DFT results

1. gas-phase dissociative electron attachment e⁻ + Si(OMe) → Si⁻ + OCH3: B2GP-PLYP-D3(BJ)//ωB97X-D3(BJ) (remark: not checked against measurements) thermodynamic threshold energy at 0 K 3.29 eV
2. rhombohedral yttrium oxyfluoride in R-3m, no. 166, Y-site Ru (Ru_Y): hybrid DFT (HSE06) zero-phonon line for hole capture in charge state -1 3.49 eV, relaxation energy for hole capture in charge state -1 1.24 eV, mean phonon energy ħω for hole capture at q = -1 61 meV, Huang–Rhys factor S (lower bound, hole capture, q = -1) 20.1, classical barrier ΔE_b for non-radiative hole capture in the -1 charge state 1.03 eV, E_em (radiative h⁺ capture, initial charge -1) 2.25 eV
3. isolated Cr adatom on Ir(111): DFT (PBEsol) (remark: the same calculation in r2SCAN+rVV10 missed its lab check on metal adatoms) adsorption energy relative to the free atom (negative = bound) -3.849 eV
4. amorphous InGaZnO_x (In/Ga/Zn molar ratio 2/1/2), Zn atom (bonded to 4 O at 1.87 to 2.09 Å), pristine structure from quench run 4: r2SCAN with semicore states (remark: such values missed their lab check; a learned potential made the glass) C_Q (e²qQ/h) of ⁶⁷Zn 29.9 MHz
5. H-terminated 4H-SiC(0001) (one H per surface Si atom), reaction Si-H* + aniline → Si-NHPh* + H2, 0.98 nm² supercell: ωB97M-V//r2SCAN+rVV10 (remark: not checked against measurements; on the hexagonally stacked one of this polytype's two terraces) ΔE_rxn (separated reactants → adsorbed products) -0.48 eV, overall energy change of reaction from isolated reactants to isolated products -0.41 eV, energy of desorption of the volatile product 0.06 eV
6. the reaction CHCHCH* + O* → CHCHC* + OH* on Rh(211): r2SCAN+rVV10//rev-vdW-DF2 (remark: not checked against measurements; the slab's lower magnetic state isn't used) ΔE_r (each adsorbed species calculated separately) -0.72 eV
7. lone tungsten atom on a free-standing one-layer 1T-SnS2 membrane with one missing S atom in the top face: HSE06+rVV10 on r2SCAN+rVV10 geometries (remark: the same calculation in r2SCAN+rVV10 missed its lab check; may not be converged) E_b at the lowest-energy site, relative to the free atom (positive = bound) 7.77 eV, E_TS (through-sheet penetration, free atom = 0) -4.21 eV, ΔE at the most stable site, relative to an adatom on the defect-free sheet -3.18 eV, energy change from an adatom on the pristine sheet to the transition state for crossing the sheet 0.38 eV
8. reaction Sc(Me-amd)3* → Sc(CH3NC(CH3)NCH2)(Me-amd)2* + H* on Al/Sc-terminated Al3Sc(111), Me-amd: N,N'-dimethylacetamidinate: rev-vdW-DF2 (remark: this method missed its lab check) reaction barrier measured from the adsorbed reactant 0.92 eV, E_TS − E(gas-phase reactant) -1.71 eV
9. Al (aluminum) in Fm-3m, no. 225, under (111)[11-2] shear, all other stress components relaxed: DFT (r2SCAN) G (small strain) 41 GPa
10. Mo(110), with half a layer of O in threefold hollows (2×1), surface Mo atom (bonded to 2 O and 10 Mo, and to Cl of the adsorbate; 1.1 Å below the adsorbate-free surface's top heavy atom) beside reacted SiHCl3 (split into Cl2HSi (on O) and Cl (on Mo)), coverage 0.89 per nm²: r2SCAN+rVV10 (remark: other products may be lower) Mo-O bond length (min) 2.04 Å, largest bonded Mo–O distance 2.24 Å, minimum Mo–Mo bond length 2.68 Å, max. Mo-Mo bond distance 3.17 Å, d(Mo–Cl_ads) 2.55 Å
11. amorphous ternary oxide containing indium and zinc in a mole ratio of 1 to 5, Zn atom (neighbours O at 1.95, 2.01, 2.03 and 2.15 Å; nearest metal Zn at 2.79 Å; 3.93 Å from the defect) at interstitial H (charge 0; as H on metal; nearest metals Zn at 1.7 Å, Zn at 1.7 Å, Zn at 2.4 Å, Zn at 2.7 Å and Zn at 2.8 Å): DFT (r2SCAN) (remark: a learned potential made the glass; this form is never the stable one in HSE06) s-projected atomic spin population (PAW sphere) -0.002 electrons, spin-up minus spin-down p occupancy of the atom's PAW sphere 0.001 electrons, n_d↑ − n_d↓ in the atom's PAW sphere 0.007 electrons
12. nitrogen substituting for oxygen in amorphous indium gallium zinc oxide (In:Ga:Zn = 1:1:2), O position with first-shell Zn at 1.92, 1.95 Å and In at 2.11 Å in the undefected host, E_F at the CB minimum, (1/2)N2 and (1/2)O2 as energy references: HSE06 (relaxed in HSE06) (remark: a learned potential made the glass; not checked against measurements, and a related check on crystals missed; one site in one model; includes a lasting rearrangement of the glass) formation energy in charge state +1 4.87 eV